Simulation summary

* Co in P63/mmc, in uniaxial strain normal to (10-10), lateral lattice held: PBEsol (remark: past the first instability in PBEsol) elastic strain energy per atom under a tensile strain of 33% 645.6 meV atom⁻¹, elastic strain energy per atom under a tensile strain of 36% 719.1 meV atom⁻¹
* Rh in Fm-3m, in compression along [110], other stresses relaxed: r2SCAN (remark: past the first instability in r2SCAN) elastic strain energy per atom under a compressive strain of 12% 404.9 meV atom⁻¹, elastic strain energy per atom under a compressive strain of 14% 580.3 meV atom⁻¹, elastic strain energy per atom under a compressive strain of 16% 788.3 meV atom⁻¹, elastic strain energy per atom under a compressive strain of 17.3% 945.0 meV atom⁻¹, elastic strain energy per atom under a compressive strain of 18% 1027.8 meV atom⁻¹, elastic strain energy per atom under a compressive strain of 18.5% 1088.4 meV atom⁻¹
* CW in P6̄m2, No. 187, WC-type structure, in biaxial tension in (11-20), equal strains in the plane, free along its normal: r2SCAN (remark: past the first instability in r2SCAN) elastic strain energy per atom under a biaxial strain of 12% 671.1 meV atom⁻¹, elastic strain energy per atom under a biaxial strain of 14% 862.3 meV atom⁻¹, elastic strain energy per atom under a biaxial strain of 16% 1057.3 meV atom⁻¹, elastic strain energy per atom under a biaxial strain of 18% 1233.4 meV atom⁻¹
* CdTe in F-43m, in tension along [211], other stresses relaxed: r2SCAN elastic strain energy per atom under a tensile strain of 1% 0.4 meV atom⁻¹, elastic strain energy per atom under a tensile strain of 2.5% 2.7 meV atom⁻¹, elastic strain energy per atom under a tensile strain of 5% 10.9 meV atom⁻¹, elastic strain energy per atom under a tensile strain of 7.5% 24.3 meV atom⁻¹, elastic strain energy per atom under a tensile strain of 10% 42.7 meV atom⁻¹, elastic strain energy per atom under a tensile strain of 12.5% 65.7 meV atom⁻¹
* HfS2 in P-3m1, 1T polytype, in tension along [2-1-10], other stresses relaxed: r2SCAN+rVV10 (remark: past the first instability in r2SCAN+rVV10) elastic strain energy per atom under a tensile strain of 15% 171.4 meV atom⁻¹, elastic strain energy per atom under a tensile strain of 17.5% 223.0 meV atom⁻¹, elastic strain energy per atom under a tensile strain of 20% 278.4 meV atom⁻¹, elastic strain energy per atom under a tensile strain of 22.5% 336.5 meV atom⁻¹, elastic strain energy per atom under a tensile strain of 23.8% 366.1 meV atom⁻¹, elastic strain energy per atom under a tensile strain of 25% 395.8 meV atom⁻¹
* Pd₂Si in P6̄2m, No. 189, Fe2P-type structure, in shear on (01-10) along [0001], other stresses relaxed: r2SCAN (remark: past the first instability in r2SCAN) stored elastic energy under 10.5% shear deformation 48.3 meV atom⁻¹, stored elastic energy under 14% shear deformation 82.8 meV atom⁻¹, stored elastic energy under 15.8% shear deformation 103.1 meV atom⁻¹, stored elastic energy under 16.7% shear deformation 114.3 meV atom⁻¹, stored elastic energy under 17.5% shear deformation 125.8 meV atom⁻¹, stored elastic energy under 17.9% shear deformation 127.4 meV atom⁻¹
* Ge in Fd3̄m, No. 227, ordered alloy with arsenic at a site fraction x = 1/16 on the germanium sublattice, neutral Ge15As cell of symmetry F-43m, in tension along [111], other stresses relaxed: r2SCAN elastic strain energy per atom under a tensile strain of 15% 145.5 meV atom⁻¹, elastic strain energy per atom under a tensile strain of 17.5% 188.4 meV atom⁻¹, elastic strain energy per atom under a tensile strain of 20% 231.7 meV atom⁻¹, elastic strain energy per atom under a tensile strain of 22.5% 270.8 meV atom⁻¹
* AlN in F-43m, in tension along [100], other stresses relaxed: r2SCAN (remark: past the first instability in r2SCAN) elastic strain energy per atom under a tensile strain of 22.5% 413.8 meV atom⁻¹, elastic strain energy per atom under a tensile strain of 25% 513.9 meV atom⁻¹, elastic strain energy per atom under a tensile strain of 27.5% 623.3 meV atom⁻¹, elastic strain energy per atom under a tensile strain of 30% 741.4 meV atom⁻¹, elastic strain energy per atom under a tensile strain of 32.5% 867.1 meV atom⁻¹, elastic strain energy per atom under a tensile strain of 35% 999.6 meV atom⁻¹
* Ru in P63/mmc, ordered alloy with Hf on 1 of 16 Ru sites, neutral Ru15Hf cell of symmetry P-6m2, in tension along [0001], other stresses relaxed: r2SCAN (remark: run without spin, though a magnetic state lies lower at the highest stress) elastic strain energy per atom under a tensile strain of 1% 2.1 meV atom⁻¹, elastic strain energy per atom under a tensile strain of 2.5% 12.9 meV atom⁻¹, elastic strain energy per atom under a tensile strain of 5% 48.7 meV atom⁻¹, elastic strain energy per atom under a tensile strain of 7.5% 103.0 meV atom⁻¹, elastic strain energy per atom under a tensile strain of 10% 170.2 meV atom⁻¹, elastic strain energy per atom under a tensile strain of 12.5% 241.0 meV atom⁻¹
* W in Im-3m, ordered alloy with Pt on 1 of 16 W sites, neutral W15Pt cell of symmetry Pm-3m, in tension along [100], other stresses relaxed: r2SCAN elastic strain energy per atom under a tensile strain of 15% 232.1 meV atom⁻¹, elastic strain energy per atom under a tensile strain of 16.2% 258.0 meV atom⁻¹, elastic strain energy per atom under a tensile strain of 17.5% 282.8 meV atom⁻¹